DFT results

PBEsol ΔSCF on r2SCAN+rVV10 geometries run on β-Si3N4(0001) with 6.0 OH and 6.0 NH per nm², In atom (bonded to 3 C, and to O of the surface) of intact adsorbed InMe3, coverage 0.67 per nm² (remark: not checked against measurements; the surface is metastable, as it has a lower form) finished: core-level In 3d5/2 binding-energy shift (relative to In bonded to 3 C in gaseous InMe3) = -1.02 eV